Calculated properties

With PET-MAD-S 1.6 (machine-learned potential), we obtain for AgLi2LaP2 (P-3m1, trigonal) (+3% uniaxial strain along [0001]) an E(ε) − E(0) of 5.241 meV atom⁻¹ and a tension-positive uniaxial stress of 3.058 GPa.